DFT results

crystal & functional & result \\
\hline
cubic VN(100)/cubic NbO(100) interface, coincidence cell 2 & r2SCAN+rVV10 & work of separation per unit area 2.64 J m⁻²; minimum atom–atom distance between film and substrate 2.08 angstrom; Φ(film) − Φ(substrate) 0.387 eV \\
C2/c Y2MoO6(010) on Fm-3m ThO2(110) & r2SCAN+rVV10 & work of separation per unit area 1.13 J m⁻²; minimum atom–atom distance between film and substrate 2.15 angstrom; potential step due to the interface dipole 1.40 eV \\